formula & symmetry & system & method & remark & result \\
\hline
beta-SiC & - & substitutional cobalt on the silicon site (Co$_{Si}$), net magnetization 3 μB (q = 0), 4 μB (q = -1), metastable geometry for q = 0 & HISS & the spin is unsure; such barriers missed their lab check, and real ones can be far lower & classical capture barrier from the configuration-coordinate curves (electron capture at charge 0) 1.49 eV; Marcus capture barrier (electron capture at charge 0) 1.51 eV; Marcus capture barrier (hole capture at charge -1) 0.49 eV \\
the reaction Zr(C2H5)Cp2Cl* → Zr(C2H4)Cp2Cl* + H* on Al-terminated D023-ZrAl3(110) & - & - & harmonic transition-state theory on optB88-vdW//rev-vdW-DF2 & the same calculation in rev-vdW-DF2 missed its lab check on barriers & log10 of the forward rate constant in s⁻¹ (200 °C) 3.1; log10 of the forward rate constant in s⁻¹ (300 °C) 4.7; log10 of the forward rate constant in s⁻¹ (400 °C) 5.8; log10 of the backward rate constant in s⁻¹ (300 °C, per site at unit coverages) 3.7 \\
bixbyite In$_{2}$O$_{3}$ & - & vacancy–gallium complex (Vac$_{In}$–Ga$_{In}$), In site (6 × O, 2.13–2.23 Å), q = -1 & r²SCAN & - & Bader charge of O (one atom 3.1 Å from the defect's centre) -0.71 e; Bader charge of O (one atom 3.2 Å from the defect's centre) -1.25 e; Bader charge of O (one atom 3.5 Å from the defect's centre) -1.31 e; Bader charge of O (one atom 4.0 Å from the defect's centre) -1.25 e; Bader charge of In (one atom 4.3 Å from the defect's centre) 1.93 e; Bader charge of In (one atom 4.4 Å from the defect's centre) 1.94 e \\
β-Si$_{3}$N$_{4}$ & P6$_{3}$/m & substitutional carbon on the silicon site (C$_{Si}$), total spin moment of 1 μB in the -1 charge state and 0 μB in the -2 charge state & DD-r²SCAN & one charge is never the lowest (negative U) & mass-weighted displacement ΔQ between the charge states (-1/-2) 2.35 amu^½ Å; largest displacement of an atom between the charge states (-1/-2) 0.42 Å \\